Simulation summary

formula, system, method, remark, result
the reaction SiH3SiH2SiH2* → SiH2SiH2* + SiH3* on Si-terminated HfSi(210) (axes b < c < a), -, rev-vdW-DF2, this method missed its lab check; an adsorbate has partly split; no saddle was found on the path, proposed-path barrier height above the adsorbed initial state 0.39 eV
reaction Ir(cod)(Cp)* → Ir(Cp)* + cod* on Ir(211) precovered with 7.7 CO per nm², "1.82 nm² cell, cod: 1,5-cyclooctadiene", optB88-vdW//rev-vdW-DF2, "the same calculation in rev-vdW-DF2 missed its lab check on clean surfaces' barriers; the barrier may be too high, as the path starts above the reactants' lowest state; no saddle was found on the path", "proposed-path barrier height above the adsorbed initial state 5.85 eV; highest energy on the proposed pathway, relative to the vapor-phase reactant 4.03 eV"
reaction Ru(PhEt)(chd)* → Ru(PhEt)* + chd* on Ru(10-15) precovered with 5.9 CO per nm², "1.69 nm² cell, PhEt: ethylbenzene, chd: 1,3-cyclohexadiene", RPBE//rev-vdW-DF2, "a bond is so stretched that an adsorbate may be little more than its pieces; an adsorbate's ring lies on the surface, and has nearly left its metal; the barrier may be far too high, as the path may not begin at the reactant's lowest pose; the barrier may be far too high, as the top wasn't joined to the reactant; no saddle, as the path falls straight to the products; the reactant is unbound in this method, so this means little", proposed-path barrier height above the adsorbed initial state 0.42 eV
reaction Al(EtCp)(CH3)2* → Al(CH3)2* + (EtCp)* on Al-terminated NiAl(100), -, rev-vdW-DF2, "this method missed its lab check; an adsorbate's ring lies on the surface, and has nearly left its metal; no saddle, as the path falls straight to the products", proposed-path barrier height above the adsorbed initial state 0.15 eV
the reaction Zr(CH3O)(MeCp)2* → Zr(CH3O)(MeCp)* + (MeCp)* on Al-terminated D023-ZrAl3(110), -, r²SCAN+rVV10//rev-vdW-DF2, "the same calculation in rev-vdW-DF2 missed its lab check; the barrier may be far too high, as the path may not begin at the reactant's lowest pose; no saddle was found on the path", proposed-path barrier height above the adsorbed initial state 0.57 eV
"step SiH₃Cl* → SiH₂Cl* + H* on EtCp-precovered NiSi(111) (Ni/Si termination, 1.9 EtCp nm⁻²)", cell cross-section 1.54 nm^2, rev-vdW-DF2, "this method missed its lab check on clean surfaces' barriers; an adsorbed state may be short-lived; no saddle, as the path falls straight to the products", proposed-path barrier height above the adsorbed initial state 0.18 eV
SiH₂I₂* → SiHI₂* + H* on the Si-terminated TaSi₂(10-12) surface with 3.9 N(CH₃)₂/nm² preadsorbed, cell cross-section 1.53 nm^2, RPBE//rev-vdW-DF2, "an adsorbed state may be short-lived; it may split as it lands; the layer rearranges into a higher form than its reference, and a lower one may exist; the barrier may be far too high, as the top wasn't joined to the reactant; no saddle, as the path falls straight to the products; the reactant is unbound in this method, so this means little", proposed-path barrier height above the adsorbed initial state 1.70 eV
the reaction SiCl3N(CH3)2* → SiCl2N(CH3)2* + Cl* on Mo/Si-terminated tetragonal MoSi2(110), -, optB88-vdW//rev-vdW-DF2, the same calculation in rev-vdW-DF2 missed its lab check; no saddle was found on the path, "proposed-path barrier height above the adsorbed initial state 0.00 eV; highest energy on the proposed pathway, relative to the vapor-phase reactant -1.74 eV"
elementary step Si₂Cl₆* → 2 SiCl₃* on a CoSi₂(111) slab with Si termination and 5.4 CH₂CHCH₂/nm² precoverage, cell cross-section 1.12 nm^2, rev-vdW-DF2, "this method missed its lab check on clean surfaces' barriers; the surface itself rearranges; no saddle, and the path may rise further", "proposed-path barrier height above the adsorbed initial state 2.38 eV; highest energy on the proposed pathway, relative to the vapor-phase reactant 1.79 eV"
MoCl₄* → MoCl₃* + Cl* on Si-terminated Mo₃Si(110) with 8.9 Si/nm² preadsorbed, cell cross-section 1.35 nm^2, rev-vdW-DF2, this method missed its lab check on clean surfaces' barriers; no saddle was found on the path, "proposed-path barrier height above the adsorbed initial state 0.00 eV; highest energy on the proposed pathway, relative to the vapor-phase reactant -2.28 eV; coverage-induced shift of the proposed path's energy maximum (vs. clean surface, gas-phase reference) 0.88 eV"